Task: estimate the ωB97X-D3(BJ) result for gaseous Se(OH)2⁺ (doublet, cation of: dihydroxoselenium).
Answer: shortest Se-O distance (center to ligand) 1.695 Å, longest Se-O distance (center to ligand) 1.715 Å and O-Se-O angle 97 degrees